DFT results

## Pb₂S₃Se₂Zn₃ [R3m, no. 160], at the lattice parameters of Hg₂Zn₃S₃Se₂
DFT-r2SCAN results
lowest q = 0 optical phonon frequency ν_opt (minus sign if imaginary): -49.81 cm-1

## AlBN₂ [P4̄m2, no. 115]
DFT-PBEsol results
lowest q = 0 optical phonon frequency ν_opt (minus sign if imaginary): 423.5 cm-1
average lattice thermal conductivity at 300 K: 115.2 W/m·K
300 K lattice thermal conductivity (LTC) transverse to the c axis: 123.0 W/m·K
lattice thermal conductivity κL along c at 300 K: 99.66 W/m·K
average lattice thermal conductivity of the isotopically pure crystal at 300 K: 118.0 W/m·K

## CGe₅Sn₂ [Cmm2, no. 35], (100) biaxial strain, ε = -0.8%
DFT-r2SCAN results
lowest q = 0 optical phonon frequency ν_opt (minus sign if imaginary): 68.43 cm-1

## Hg4S3Se [I4/mmm]
PET-MAD-S 1.6 (machine-learned potential) results
lowest q = 0 optical phonon frequency ν_opt (minus sign if imaginary): 40.02 cm-1

## Ba4N2BrI [R-3m]
DFT-PBEsol results
lowest q = 0 optical phonon frequency ν_opt (minus sign if imaginary): 27.40 cm-1

## AlIn₃PSb₃ [R3m, no. 160], at the lattice parameters of Ga₃AlPSb₃
MACE-MPA-0 (machine-learned potential) results
lowest q = 0 optical phonon frequency ν_opt (minus sign if imaginary): 11.73 cm-1

## IrN2 [P21/c], -2.4% uniaxial strain along [010]
SevenNet-l3i5 (machine-learned potential) results
lowest q = 0 optical phonon frequency ν_opt (minus sign if imaginary): 114.6 cm-1

## CsInSe [Cmcm, no. 63]
DFT-r2SCAN results
lowest q = 0 optical phonon frequency ν_opt (minus sign if imaginary): 35.47 cm-1

## AlGaMgSSeTe₂ [P1, no. 1]
DFT-PBEsol results
lowest q = 0 optical phonon frequency ν_opt (minus sign if imaginary): 64.10 cm-1
mean clamped-ion dielectric constant: 7.114
n_avg (long-wavelength limit, mean over directions): 2.667

## Ga₂N₅ScY₂ [R3m, no. 160]
DFT-HSE06 results
lowest q = 0 optical phonon frequency ν_opt (minus sign if imaginary): 22.74 cm-1

## AlAsIn₃N₃ [Pmm2, no. 25]
DFT-r2SCAN results
lowest q = 0 optical phonon frequency ν_opt (minus sign if imaginary): 67.98 cm-1

## Li3PSe4 [I-42m]
DFT (LDA) results
lowest q = 0 optical phonon frequency ν_opt (minus sign if imaginary): 43.26 cm-1
mean clamped-ion dielectric constant: 5.581
n_avg (long-wavelength limit, mean over directions): 2.362
ne − no: 0.102

## K2SrSnTe4 [I-42m], +1.5% uniaxial strain along [100]
DFT-PBEsol results
lowest q = 0 optical phonon frequency ν_opt (minus sign if imaginary): 46.61 cm-1

## NiPSc₂ [Amm2, no. 38]
DFT-r2SCAN results
lowest q = 0 optical phonon frequency ν_opt (minus sign if imaginary): 162.8 cm-1

## SeSn [P3m1, no. 156], at the lattice parameters of GeSe
DFT (LDA) results
remark: doubtful: it relaxed to a cell whose proportions differ from the given one's by over 8%
lowest q = 0 optical phonon frequency ν_opt (minus sign if imaginary): 84.32 cm-1

## BiPSTe₂ [P2/m, no. 10]
rVV10 results
lowest q = 0 optical phonon frequency ν_opt (minus sign if imaginary): -37.43 cm-1

## Al₃RhRu₃Ta [Amm2, no. 38]
DFT-PBEsol results
lowest q = 0 optical phonon frequency ν_opt (minus sign if imaginary): 131.7 cm-1
e-ph coupling constant: 0.164
electronic MFP λe (T = 300 K): 16.69 nm

## AlAsIn₃P₂Sb [P1, no. 1], uniaxial strain ∥ [010]: +1%
DFT-r2SCAN results
lowest q = 0 optical phonon frequency ν_opt (minus sign if imaginary): 60.94 cm-1

## Ga4PN2Sb [P-4m2]
MACE-MPA-0 (machine-learned potential) results
lowest q = 0 optical phonon frequency ν_opt (minus sign if imaginary): 44.10 cm-1

## NbPd₂Pt [P4/mmm, no. 123]
DFT-r2SCAN results
lowest q = 0 optical phonon frequency ν_opt (minus sign if imaginary): 116.8 cm-1

## AgAu₂Zn [P4/mmm, no. 123], at a pressure of 4 GPa
HISS results
lowest q = 0 optical phonon frequency ν_opt (minus sign if imaginary): 70.40 cm-1

## C₄GeSi₃Ta₂ [R3m, no. 160], at a pressure of 6 GPa
DFT-PBEsol results
lowest q = 0 optical phonon frequency ν_opt (minus sign if imaginary): 37.48 cm-1

## BeHgMgS₃ [Imm2, no. 44]
DFT-HSE06 results
lowest q = 0 optical phonon frequency ν_opt (minus sign if imaginary): 43.25 cm-1

## ScAlN2 [R3m], +2% uniaxial strain along [0001]
DFT-PBEsol results
lowest q = 0 optical phonon frequency ν_opt (minus sign if imaginary): 157.9 cm-1
average lattice thermal conductivity at 300 K: 75.06 W/m·K
300 K lattice thermal conductivity (LTC) transverse to the c axis: 89.29 W/m·K
lattice thermal conductivity κL along c at 300 K: 46.60 W/m·K
average lattice thermal conductivity of the isotopically pure crystal at 300 K: 75.11 W/m·K